Simulation summary

Q: What does optPBE-vdW give for CaZn3Al (I4mm, no. 107)?
A: The heat of formation is -0.3 eV atom⁻¹.

Q: What does r²SCAN give for ScZrRuAu (P4mm, no. 99)?
A: The heat of formation is -0.7 eV atom⁻¹.

Q: What does vdW-DF-cx give for Mg2ZnAs2 (P3m1, no. 156)?
A: The heat of formation is -0.5 eV atom⁻¹.

Q: What does r²SCAN give for BaSrPtBr (P21/m)?
A: The heat of formation is -1.5 eV atom⁻¹.

Q: What does MS2 give for Mg3HgO4 (P-43m) (remark: doubtful: it includes the strain energy of another functional's geometry)?
A: The heat of formation is -2.0 eV atom⁻¹.

Q: What does SevenNet-0 (machine-learned potential) give for SrMnRuAs2 (F222, no. 22) (remark: not the ground state)?
A: The heat of formation is -0.6 eV atom⁻¹.

Q: What does r²SCAN give for ordered In0.8Ga0.2P (I-4, no. 82)?
A: The heat of formation is -0.4 eV atom⁻¹.

Q: What does r²SCAN give for MgHg4STe4 (I-4m2, no. 119)?
A: The heat of formation is -0.4 eV atom⁻¹.